First-principles data

At the HSE06 hybrid DFT level, Re on a lattice site (ReSi) in Si (charge 0, spin 1/2, about D2d symmetry, nucleus: Si with 4 Si at 2.35 to 2.36 Å, 3.86 Å from the atom with the most spin, mean of 8 alike) (remark: a mean over unlike nuclei or directions) shows a net spin on the atom (in its Voronoi cell) of 0.012 electrons, a net s spin on the atom (in its PAW sphere) of 0.002 electrons and a net p spin on the atom (in its PAW sphere) of 0.005 electrons. According to LAK on r²SCAN geometries, an O atom (bonded to 1 In and 2 Ga; 3.10 Å from the defect) at an O vacancy (charge +2; the missing O was bonded to 2 In and 1 Ga; nearest metals Ga at 2.4 Å, In at 2.5 Å, In at 2.5 Å, Ga at 3.0 Å and Zn at 3.1 Å) in a-InGaZnO4 (remark: such values missed their lab check; a learned potential made the glass) has a quadrupole coupling C_Q of ¹⁷O of 4.19 MHz. At the DD-r²SCAN level, a N-for-O substitution complexed with an Al-for-Hf substitution (NO–AlHf) in monoclinic HfO2 (energetically preferred configuration in each charge state) (remark: the supercell may bias an open shell's anisotropy; not checked against measurements) shows a slope of the formation energy with tensile biaxial strain in the (001) plane (charge +3, Fermi level at the valence band top) of -66 meV/% and a slope of the formation energy with tensile strain under uniaxial stress along [100] (charge +3, Fermi level at the valence band top) of 40 meV/%. At the transition-state theory on HSE06-D3(BJ)//r²SCAN+rVV10 level, the reaction O-H* + SiMe3(NMe2) → O-SiMe3* + HNMe2 (SiMe3(NMe2) = (dimethylamino)trimethylsilane) on a-SiO2 (4.1 OH/nm²) (supercell area 1.45 nm², p_gas = 10 Pa) (remark: r2SCAN+rVV10 missed its lab check on sticking probabilities; one patch of a glass that a learned potential made; the saddle may be that of another motion; the slab has a lower form) shows a log10 of the net rate per site in s⁻¹, ignoring competing reactions (150 °C) of 1.4, a log10 of the net rate per site in s⁻¹, ignoring competing reactions (250 °C) of 0.6, a log10 of the net rate per site in s⁻¹, ignoring competing reactions (350 °C) of 0.0 and a log10 of the net rate per site in s⁻¹, ignoring competing reactions (450 °C) of -0.4. According to rev-vdW-DF2//r²SCAN+rVV10, (cyclopentadienyl)tris(dimethylamido)hafnium adsorbed on a full inhibitor layer of butylphosphonic acid (bound by BuPO3H2 → PC4H10O3* + ½ H2; 5.7 per nm²), less one molecule per cell, on bare ruthenium(0001) (1.57 nm² supercell) (remark: not checked against measurements; the reference layer relaxed to a lower form) has a molecular adsorption energy (negative if bound) of -0.56 eV.